{"formula": "BaLa2Sc2O7", "sg": "P42/mnm", "xc": "r2SCAN meta-GGA", "conduction-band effective mass [m₀]": 0.94}
{"formula": "EuNa3F7", "sg": "Cm", "xc": "r2SCAN meta-GGA", "mean Na Bader volume [Å3]": 8.5, "mean Eu Bader volume [Å3]": 13.7, "mean F Bader volume [Å3]": 16.4}
{"formula": "AuNaKP", "sg": "P21/m", "xc": "r2SCAN+rVV10", "density of states effective mass for electrons [m₀]": 0.32, "electron effective density of states (Nc) at 300 K [cm^-3]": 4.6e+18, "energy separation between the two lowest conduction bands [eV]": 0.81, "hole eff. mass [m₀]": 1.4, "valence band DOS mass [m₀]": 2.8, "valence band effective density of states N_v at 300 K [cm^-3]": 1.2e+20}
{"formula": "YCu2Zn4", "sg": "I4/mmm", "xc": "r2SCAN meta-GGA", "average partial charge on yttrium by Bader partitioning [e]": 1.61, "average partial charge on copper by Bader partitioning [e]": -0.21, "average partial charge on zinc by Bader partitioning [e]": -0.29}
{"formula": "Al3FeV12", "sg": "Pmmm", "xc": "r2SCAN meta-GGA", "atomic volume [Å³/atom]": 13.4}
{"formula": "Zn2Sr2Ba", "sg": "P4/mbm", "xc": "r2SCAN meta-GGA", "average partial charge on barium by Bader partitioning [e]": 0.44, "average partial charge on strontium by Bader partitioning [e]": 1.18, "average partial charge on zinc by Bader partitioning [e]": -1.40}
{"formula": "Ag6AuZn5", "sg": "Immm", "xc": "r2SCAN meta-GGA", "real relative permittivity (n² − k²) at 633 nm": -14, "imaginary part of the dielectric function at 633 nm": 6.2}
{"formula": "Sr4B2O8", "sg": "P-1", "xc": "r2SCAN meta-GGA", "formation energy [eV per atom]": -2.83}
{"formula": "VInZnF6", "sg": "C2", "xc": "r2SCAN+U", "hole mass m_h at 5 degrees from [10−1] [m₀]": 2.6, "hole mass along the b-axis [m₀]": 6.8, "hole mass m_h at 10 degrees from [101] [m₀]": 21}
{"formula": "CdCaLi2Cl6", "sg": "R3", "xc": "r2SCAN shifted to the HSE06 gap", "long-wavelength index of refraction": 1.74, "optical permittivity ε_opt": 3.02, "index of refraction at 589 nm": 1.76, "optical birefringence (λ → ∞)": 0.010, "birefringence value (Δn) at λ = 589 nm": 0.010, "constringence": 42}
{"formula": "Tl2OsF6", "sg": "P-3m1", "xc": "r2SCAN meta-GGA", "m_h* (∥ c) [m₀]": 7.5}
{"formula": "BiSnNb6", "sg": "Pm-3", "xc": "r2SCAN meta-GGA", "plasma frequency [eV]": 2.94, "rms electron group velocity at E_F [×10⁵ m/s]": 2.24, "figure of merit ρ_0λ [×10⁻¹⁶ Ω m²]": 15.4}
{"formula": "Tl(NO3)3·3H2O", "sg": "R-3", "xc": "r2SCAN+rVV10 shifted to the HSE06 gap", "index of refraction at 589 nm for light polarized perpendicular to the c-axis": 1.77, "refractive index n in the crystallographic c direction at λ = 589 nm": 1.68}
{"formula": "AlRuNiMn", "sg": "F-43m", "xc": "r2SCAN meta-GGA", "Mn 3d PDOS at E_F (states/eV/Mn atom)": 0.32, "Ni 3d PDOS at E_F (states/eV/Ni atom)": 0.11, "Ru 4d PDOS at E_F (states/eV/Ru atom)": 0.41, "Al 3p PDOS at E_F (states/eV/Al atom)": 0.069}
{"formula": "LaBi4Fe5O15", "sg": "P1", "xc": "r2SCAN+U", "valence-band hole effective mass at an angle of 4° to a [m₀]": 2.5, "hole mass m_h at 29 degrees from [011] [m₀]": 6.3, "hole mass m_h at 38 degrees from [01−1] [m₀]": 10}
{"formula": "Rb3Ca2PbF9", "sg": "P-3m1", "xc": "r2SCAN meta-GGA", "theoretical smallest same-k valence-to-conduction gap with SOC [eV]": 5.08}